GGA-PBEsol predicts that Ga3B2P5 in Imm2, no. 44 has a shear modulus (VRH average) of 75.78 GPa, a VRH Young's modulus of 183.9 GPa, a largest normal-mode wavenumber at the simulation cell's Brillouin-zone center of 691.5 cm^-1, a Poisson's ratio (Voigt–Reuss–Hill average) of 0.213, a HV (empirical estimate) of 11.44 GPa and an isotropic aggregate VP of 7.267 km/s.